First-principles data

| crystal | space group | case | theory | remark | result |
|---|---|---|---|---|---|
| V at the coincidence-site-lattice interface Cu(111)/bcc Ta(110) | - | 1 solute per 0.78 nm², 14:10 surface unit cell match, twist angle 10.2°, Ta strain 3.1% and -2.7% | GGA-PBEsol | not checked against measurements; an idealized interface, with no sites tried inside the Ta | segregation energy from a substitutional site in bulk Cu (negative if bound) (most stable site) -0.55 eV |
| 3R-molybdenum(IV) sulfide | No. 160 | interstitial B atom | HSE | a lower state may be missing; a charge may not be stable; this method missed its lab check | lowest stable charge -2 e |